{"compound": "a-InGaZnO4 (low density, 5.24 g/cc)", "system": "O atom (bonded to 2 In and 1 Zn; 3.55 Å from the defect) at an O vacancy holding two H (charge 0; as two H on metals; the missing O was bonded to 2 In and 2 Zn; nearest metals In at 1.9 Å, In at 2.2 Å, Zn at 2.3 Å, Zn at 2.3 Å and Ga at 3.4 Å)", "method": "HSE06 on r2SCAN geometries", "remark": "such values missed their lab check; a learned potential made the glass", "nuclear quadrupole coupling constant C_Q of ¹⁷O [MHz]": 5.38}